compound, space group, system, functional, remark, result
N_O defect near the interface between amorphous Al2O3 and the amorphous InGaZn4O7 beneath it, -, "at a depth of 6.4 Å in amorphous InGaZn4O7 from interface 1, with 1 Ga, 1 In and 2 Zn nearest neighbors", HSE06, one site in one model; a metastable level; includes a wider rearrangement of the stack; not converged with the cell's size; this method missed its lab check, "E_t − E_v (+4/+3), a-InGaZn4O7 1.19 eV; depth of the (+4/+3) defect level below the conduction band edge of amorphous InGaZn4O7 1.28 eV; E_t − E_v (+4/+3), a-Al2O3 0.86 eV; depth of the (+4/+3) defect level below the conduction band edge of amorphous Al2O3 4.58 eV; E_t − E_v (+3/+2), a-InGaZn4O7 1.21 eV; depth of the (+3/+2) defect level below the conduction band edge of amorphous InGaZn4O7 1.26 eV"
β-Si3N4(0001) with 6.0 NH2/nm² and 6.0 NH/nm², -, "band of the N-H stretch of hydrogen-bonded NH2 bonded to Hf and Si (one mode per cell) at the reacting site before the step N-HfCl(NH2)2* + NH3 → N-Hf(NH2)3* + HCl (earlier: HfCl4 binds at N-H and loses Cl as HCl, then NH3 replaces the grafted group's Cl with NH2, releasing HCl (twice)), 1.5 nm² supercell", r2SCAN+rVV10, -, bond length averaged over the stretching bonds 1.036 Å; longitudinal Cartesian force constant between the bonded atoms 32.7 eV/Å²; H···N hydrogen bond distance 2.01 Å
gas-phase dissociative electron attachment e⁻ + TiCl3(hfac) → TiCl2(hfac)⁻ + Cl, -, hfac: hexafluoroacetylacetonato, PBE0-D3(BJ)//ωB97X-D3(BJ), not checked against measurements, reaction threshold energy from thermochemistry at 0 K -0.08 eV
baddeleyite-type HfO2, -, "barium replacing hafnium next to tungsten replacing hafnium, charge -2, spin 1, about C1 symmetry, nucleus: O with 1 W at 1.97 Å, 1 Hf at 2.01 Å and 1 Ba at 2.56 Å, 1.97 Å from the atom with the most spin", PBEsol on HSE06 geometries, -, Fermi contact hyperfine coupling a_iso of ¹⁷O 1.97 MHz; A_dip(¹⁷O) (A∥ = A_iso + 2A_dip) -2.67 MHz; ¹⁷O C_Q -2.70 MHz; spin-up minus spin-down electron count in the atom's Voronoi cell 0.074 electrons
zinc-blende BN, -, "silicon replacing boron next to silicon replacing boron, lowest-energy configuration for each charge state", r2SCAN, not checked against measurements, "relaxation volume in charge state 0 14.6 Å^3; minimum dE_f/dε over defect orientations for biaxial tensile strain in the (001) plane, charge state 0 -585 meV/%; upper bound over defect orientations of the formation energy change per unit tensile biaxial strain in the (001) plane, defect charge 0 -513 meV/%; strain sensitivity of the defect formation energy under [110] uniaxial tensile stress, signed minimum over orientations (q = 0) -320 meV/%; maximum ∂E_form/∂ε over orientations, uniaxial tension along [110] with lateral relaxation, charge state 0 -197 meV/%"
zinc-blende GaAs, F-43m, "arsenic on the gallium site next to beryllium replacing gallium, lowest-energy configuration for each charge state", HSE06, -, "relaxation volume of the defect with charge -1, electron chemical potential at the VBM -2.9 Å^3; defect relaxation volume in charge state -1 at E_F = E_CBM -21.7 Å^3; minimum dE_f/dε over defect orientations for biaxial tensile strain in the (001) plane, q = -1, E_F at the VBM 12 meV/%; largest (most positive) strain derivative of the formation energy among defect orientations, (001) biaxial tension, charge state -1, Fermi level at the valence band maximum 17 meV/%; rate of change of the formation energy with uniaxial-stress tensile strain along [110], q = -1, Fermi energy at the valence band edge, lowest value over orientations -2 meV/%; max ∂E_form/∂ε for [110] uniaxial stress, tension positive, maximum taken over orientations, charge state q = -1, ε_F = VBM 19 meV/%"
P on Si's site with added H near the interface of pseudomorphic Si0.5Ge0.5 on Si(001), -, "d_int = 3.4 Å (in Si, from interface #1)", HSE06, one site in one model; shallow levels aren't counted; the passivant doesn't stay bonded at the defect; its depth differs with its charge, defect charge q stable over the whole Si0.5Ge0.5 bandgap 0.00 e
α-cristobalite SiO2(101) with 4.9 single silanols per nm², -, "band of the bend of CH bonded to two C (the 4th highest in wavenumber of 8 such; 2 modes per cell) at the reacting site after the step O-H* + SiPh(OMe)3 → O-SiPh(OMe)2* + MeOH, 1.6 nm² cell", rev-vdW-DF2, not checked against measurements; the product may have lower forms, "infrared intensity I_⊥ (per cell, field perpendicular to the surface plane) 2.0 km/mol"
hexagonal GaN, -, "molybdenum at an interstitial site, charge +1, spin 1/2, about C3v symmetry, nucleus: Mo with 6 N at 2.25 to 2.36 Å and 6 Ga at 2.30 to 2.69 Å, part of the defect and with the most spin", HSE06, -, spin-up minus spin-down electron count in the atom's Voronoi cell 0.775 electrons; local s-channel spin population (PAW-sphere projection) 0.003 electrons; site-projected net spin of p character (PAW sphere) -0.001 electrons; integrated d spin density inside the atomic PAW sphere 0.651 electrons
adsorbed I atom on the (111) surface of Ir precovered with 1.9 CF3C(O)CHC(O)CF3 per nm², -, "1.61 nm² cell, hfac: hexafluoroacetylacetonate", r2SCAN+rVV10//rev-vdW-DF2, the same calculation in rev-vdW-DF2 missed its lab check on clean surfaces; the clean surface's cell may differ in width, change in E_ads with respect to the pristine surface (positive = less strongly bound) 0.06 eV
reaction of H3PO4 with Sn(OH)3–OSn(OH)3 (model compound for SnO2) that cleaves the Sn–O linkage in aqueous solution, -, "no further explicit waters, etchant at 1 mol/L, an alternative to the lowest path found, a path on which the metal first binds the new group", PBE0-D3(BJ)/SMD//B3LYP-D4, "this method missed its lab check; the metal has fewer neighbors than in many solids, so may react far more easily than its film; the metal may hold too few waters; ωB97M-V's barriers on metals are below measured ones; forms with a further bridge, which can be much lower, were left out", Gibbs free energy barrier at 25 °C (largest rise from the reactants or any preceding minimum) 44.4 kJ/mol
a-Nb2O5, -, "reaction Nb-O + HBr → Nb-Br + H-O of one molecule with one Nb-O bond, a single typical 1.94 Å bond between the attacked Nb (bound to 7 O) and the leaving O (bound to 2 Nb, bond angle 166°)", r2SCAN on r2SCAN+rVV10 geometries, the same calculation in r2SCAN+rVV10 missed its lab check on reaction energies; a learned potential made the glass; other bonds change too; the search is unsure in glasses with a metal; the attacked bond doesn't fully break, E(product) − E(empty glass) − E(free molecule) 0.59 eV
HCl* on Mo3Si(110) (Si-terminated) with 8.9 Cl per nm² pre-adsorbed, -, 1.35 nm² surface supercell, r2SCAN+rVV10//rev-vdW-DF2, the same calculation in rev-vdW-DF2 missed its lab check on clean surfaces, energy of adsorption (negative = exothermic) -0.31 eV; change in E_ads with respect to the pristine surface (positive = less strongly bound) 0.02 eV
an O vacancy holding one H in amorphous In-Si oxide (In:Si = 14:1), -, -, r2SCAN, "a learned potential made the glass; not checked against measurements; leaves out levels buried in the valence band; some of its traps are shallow in r2SCAN, and may ionise in a larger cell", "standard deviation across sites of the occupied Kohn–Sham defect state energy, in the -1 charge state 0.26 eV"
Ca-substituted polar orthorhombic Hf0.25Zr0.75O2 with Ca on 6.25% of cation sites and 3.12% of the O sites vacant to compensate it, -, "cell relaxed to zero stress, single Zr23Hf7Ca2O62 SQS, lowest-energy polarization inversion path found with no imposed uniformity, 32 f.u.", HSE06 on r2SCAN+rVV10 geometries, -, calculated bandgap energy (at the transition state) 5.04 eV
"HCl-adsorbed a-InGaZnO4 (3.4 HCl/nm², initially bare surface)", -, "removal of one surface atom as GaCl3(g), surface unit cell of 1.16 nm²", RPBE//r2SCAN+rVV10, "not checked against measurements; a rebuilt layer, which a real surface needn't reach; an upper bound; one patch of a glass that a learned potential made", "removal energy of the most easily removed site found, with surface species providing any ligands 3.82 eV"